Simulation summary

formula; space group; case; theory; remark; result
Ir3B2; Imma; -1% uniaxial strain along [001]; MACE-MPA-0 (machine-learned potential); -; volume per atom 11.8 A^3/atom
Au3Cu2; P-3m1; under uniaxial strain of +3.6% in the [11-20] direction, other dimensions fixed; r2SCAN meta-GGA; doubtful; energy difference ΔE with respect to the unstrained lattice 10.46 meV per atom
SbAlAs2; P3m1; -; DFT (PBEsol); -; volume per atom 28.0 A^3/atom
BaPt2As; I-42d; -; HSE06 hybrid DFT; -; volume per atom 27.7 A^3/atom